First-principles data

Crystal & System & Theory & Remark & Thermochemical threshold at 0 K [eV] \\
\hline
dissociative electron attachment to gas-phase SbH$_{2}$Cl yielding SbHCl⁻ + H & - & ωB97M-V//ωB97X-D3(BJ) & not checked against measurements & 1.03 \\
gas-phase dipolar dissociation e⁻ + GaCl(AsH$_{3}$) → GaCl⁻ + AsH$_{3}$⁺ + e⁻ & - & ωB97M-V//ωB97X-D3(BJ) & not checked against measurements & 9.65 \\
gas-phase dissociative electron attachment e⁻ + SiMe3(CH2tBu) → SiMe3⁻ + CH2tBu & - & r2SCAN-D4//ωB97X-D3(BJ) & not checked against measurements & 2.72 \\
the gas-phase dissociative electron attachment e⁻ + SnCl2(C2H4) → SnCl2⁻ + C2H4 & - & CCSD(T)//ωB97X-D3(BJ) & not checked against measurements & -1.28 \\
loss of O⁻ from VO$_{2}$ on gas-phase electron attachment to leave neutral VO & - & r2SCAN-D4//ωB97X-D3(BJ) & not checked against measurements & 4.32 \\
the gas-phase ion-pair formation e⁻ + Ir(iPr-amd)(CO)2 → Ir(iPr-amd)(CO)⁻ + CO⁺ + e⁻ & iPr-amd: N,N'-diisopropylacetamidinato & B2GP-PLYP-D3(BJ)//ωB97X-D3(BJ) & not checked against measurements & 15.74 \\
CH$_{3}$OCF$_{2}$⁺ + F + 2e⁻ channel in electron ionization of gaseous CF$_{3}$OCH$_{3}$ & parent molecule: methyl trifluoromethyl ether & CCSD(T)//ωB97X-D3(BJ) & - & 12.68 \\
dissociative electron capture by gaseous Rh(OH)$_{3}$ to form the Rh(OH)$_{2}$⁻ anion and neutral OH & - & B2GP-PLYP-D3(BJ)//ωB97X-D3(BJ) & not checked against measurements & 0.81 \\
the gas-phase dissociative electron attachment e⁻ + Mo(NtBu)(OH)2 → Mo(NtBu)(OH) + OH⁻ & - & PBE0-D3(BJ)//ωB97X-D3(BJ) & not checked against measurements; a ground state's spin is unsure & 2.40 \\
gas-phase NH$_{2}$⁺ formation via e⁻ + Ta(NH$_{2}$)$_{3}$ → Ta(NH$_{2}$)$_{2}$ + NH$_{2}$⁺ + 2e⁻ & - & r2SCAN-D4//ωB97X-D3(BJ) & not checked against measurements & 15.23 \\
dissociative electron ionisation of an isolated W(CO)$_{3}$ molecule into W(CO)$_{2}$⁺, neutral CO and 2 outgoing electrons & - & r2SCAN-D4//ωB97X-D3(BJ) & not checked against measurements; a ground state's spin is unsure & 10.56 \\
gas-phase ion-pair formation e⁻ + TiCl(NMe2) → TiCl⁺ + NMe2⁻ + e⁻ & - & B2GP-PLYP-D3(BJ)//ωB97X-D3(BJ) & not checked against measurements & 10.13 \\
the gas-phase dissociative electron attachment e⁻ + ZrF4(NH3) → ZrF3(NH3)⁻ + F & - & r2SCAN-D4//ωB97X-D3(BJ) & not checked against measurements & 6.34 \\
gas-phase NH$_{2}$⁺ formation via e⁻ + Nb(NH$_{2}$)$_{5}$ → Nb(NH$_{2}$)$_{4}$ + NH$_{2}$⁺ + 2e⁻ & - & PBE0-D3(BJ)//ωB97X-D3(BJ) & not checked against measurements & 13.75 \\
gas-phase ion-pair dissociation e⁻ + GaCl$_{2}$(NH$_{3}$) → GaCl(NH$_{3}$)⁺ + Cl⁻ + e⁻ & - & B2GP-PLYP-D3(BJ)//ωB97X-D3(BJ) & not checked against measurements & 7.09 \\
the gas-phase dissociative ionization e⁻ + Hf(NMe2) → Hf + NMe2⁺ + 2 e⁻ & - & r2SCAN-D4//ωB97X-D3(BJ) & not checked against measurements; an atom's spin-orbit lowering may be too small; a ground state's spin is unsure; the ion is taken intact, though it has a lower isomer & 12.46 \\